Computed values

r2SCAN+rVV10 gives R-3m CuGaO2(01-12) on F-43m ScNiSb(100) a W_sep of 1.33 J m⁻², a minimum atom–atom distance between film and substrate of 2.25 Å and an interface dipole Δ of 0.05 eV.

r2SCAN+rVV10 predicts that AuZn(100) deposited on TiAlN2(001) [rock salt (100)] has a W_sep of 2.01 J m⁻², a minimum atom–atom distance between film and substrate of 2.70 Å and a contact potential difference Φ(AuZn) − Φ(TiAlN2) of 3.24 eV.